* NaMgHg2F8 [C2/m]: r2SCAN μ_0M 0.068 T, P(E_F) -100 %
* CeCo₉Si₄ [I4/mcm]: r2SCAN μ_0M 0.75 T, P(E_F) 52 %
* CaFeO₆Po [P-31c]: r2SCAN+U μ_0M 0.39 T
* GeOPuSe₂ [P2₁/m]: r2SCAN μ_0M 0.51 T, P(E_F) 76 %
* CdNp₃O₁₂Rb₂ [C2/c]: r2SCAN μ_0M 0.035 T
* GaSc₃ [P6₃/mmc]: r2SCAN μ_0M 0.25 T, P(E_F) 73 %
* AgK₄O₁₂Pu₃ [C2/m]: r2SCAN+U μ_0M 0.19 T
* F₁₀Fr₄Np [I4/m]: r2SCAN+U μ_0M 0.031 T